Q: What does RPBE give for S substituting for Si at the Σ9 (221)[1-10] symmetric tilt grain boundary in fluorite CoSi2 (1 solute atom per 1.27 nm²) (remark: not checked against measurements)?
A: The energy change on moving the solute from a substitutional site in bulk CoSi2 to the most stable segregation site is -0.75 eV.